Crystal  Space group  System  Functional  Electron band mass [m_e]
ordered MoSe<sub>0.5</sub>Te<sub>1.5</sub>  P3m1, trigonal  ε<sub>biax</sub> = -1.5% in the (0001) plane  DFT (PBE)  0.44